Computed values

| Compound | Case | Method | Remark | Result |
|---|---|---|---|---|
| Pca2_1 ZrO₂ (100) slab in vacuum (2 cation layers) | polar axis [001], H₂O-covered surfaces (2 H₂O/26 Å² each) | r²SCAN+rVV10 | not checked against measurements | cation interlayer distance d_1,2, counted from the surface and averaged over the two sides of the slab 2.688 angstrom |
| a free-standing (100) film of 3 cation layers cut from antipolar orthorhombic (Pbca) HfO2 | indexed on a 10.0 × 5.2 × 5.0 Å cell, bare | r²SCAN+rVV10 | not checked against measurements; it may have no barrier to the lower form; only metastable | interlayer spacing between cation layers 1 and 2 (numbered from the surface with the higher vacuum level) 2.659 angstrom; interlayer spacing between cation layers 2 and 3 (numbered from the surface with the higher vacuum level) 2.282 angstrom |
| Pca2_1 Hf₀.₅Zr₀.₅O₂ (111) slab in vacuum (5 cation layers) | 6 H₂O adsorbed for every 45 Å² of each face, alternately stacked Hf and Zr planes, polar direction parallel to c | r²SCAN+rVV10 | not checked against measurements | d_1,2 (cation layers numbered from the P+ surface) 2.973 angstrom; d_2,3 (cation layers numbered from the P+ surface) 2.967 angstrom; d_3,4 (cation layers numbered from the P+ surface) 2.965 angstrom; d_4,5 (cation layers numbered from the P+ surface) 2.957 angstrom |